DFT results

Calculations on Sr2Au6In (space group Fm-3m) with PBEsol (remark: doubtful) yield an average DOS within approximately ±0.2 eV of the Fermi level of 0.252 states/eV per atom.

With PBEsol, we obtain for Zr2NiGa3 (space group R-3m) (on the lattice of Zr2AuGa3) an average DOS within approximately ±0.2 eV of the Fermi level of 0.943 states/eV per atom.